Computed values

surface reaction RuH(PF₃)₂_ads → RuH(PF₃)_ads + PF₃_ads over Ru(0001) by harmonic transition-state theory on r²SCAN+rVV10//rev-vdW-DF2 (remark: the same calculation in rev-vdW-DF2 missed its lab check on barriers; a bond is so stretched that an adsorbate may be little more than its pieces; a ligand is bound by another atom than usual) => log10 of the rate constant of the forward reaction in s⁻¹ at 200 °C 12.6, log10 of the rate constant of the forward reaction in s⁻¹ at 300 °C 12.6, log10 of the rate constant of the forward reaction in s⁻¹ at 400 °C 12.7, base-10 logarithm of the per-site reverse rate constant in s⁻¹ at 300 °C and unit coverages 8.2
gas-phase reaction Ga(OtBu)3 + H2O → Ga(OH)(OtBu)2 + tBuOH by transition-state theory on PBE0-D3(BJ) (remark: not checked against measurements; the saddle lies below the separated products; the reactants first form a complex; the barrier from the reactants' complex may be much higher) => log10 of the rate per molecule in s⁻¹ at a co-reactant partial pressure of 100 Pa and 200 °C 6.5, log10 of the rate per molecule in s⁻¹ at a co-reactant partial pressure of 100 Pa and 300 °C 5.8, log10 of the rate per molecule in s⁻¹ at a co-reactant partial pressure of 100 Pa and 400 °C 5.3
isolated neutral Cr–Zn diatomic system, zero of energy at infinitely separated atoms, lowest electronic state obtained by scalar-relativistic MP2 (remark: not checked against measurements; less sure, as one determinant describes the pair poorly) => pair interaction energy at an interatomic distance of 1.2 Å 37.46 eV
the gas-phase dissociation SO2Br → SOBr + O by r²SCAN-D4//ωB97X-D3(BJ) (remark: not checked against measurements) => bond cleavage energy at 0 K 3.92 eV
c-Si, B_Si-Zn_Si, total magnetization (μB): 0 for q = -1, 1 for q = -2 by DD-r²SCAN (remark: the pair isn't bound at some charges) => mass-weighted displacement ΔQ between charge states -1 and -2 3.50 amu^½ Å, maximum ionic displacement between the -1 and -2 charge states 0.40 angstrom
gaseous PH2F⁻, doublet, anion of: fluorophosphine by ωB97X-D3(BJ) (remark: the ion is at best metastable) => Hirshfeld charge on P -0.38 e, per-atom H Hirshfeld charge -0.07 e, Hirshfeld charge on F -0.49 e, Hirshfeld ρ_s(P) 0.75, Hirshfeld ρ_s per H atom 0.04, Hirshfeld ρ_s(F) 0.18
Cr_Mo–H_ad complex in free-standing monolayer 2H-MoS₂ by r²SCAN+rVV10 with spin–orbit coupling (remark: such values missed their lab check) => (+/0) CTL above the VBM 0.27 eV, (+/0) CTL below the CBM 1.46 eV, defect level ε(+1/0) with respect to the vacuum level -5.85 eV, (0/−) CTL above the VBM 1.60 eV, (0/−) CTL below the CBM 0.13 eV, defect level ε(0/-1) with respect to the vacuum level -4.52 eV
AlN(10-10) surface with each top-layer Al capped by one NH₂ and each top-layer N by one H, band of the symmetric N-H stretch of weakly hydrogen-bonded NH2 bonded to Al (4 modes per cell) at the reacting site after the step N-H* + MoO2Cl2 → N-MoO2Cl* + HCl, 0.9 nm² supercell by DFT-PBEsol (remark: not checked against measurements; the product may have lower forms; rough, from few k-points) => infrared band strength per cell, summed over the two in-plane axes 560 km/mol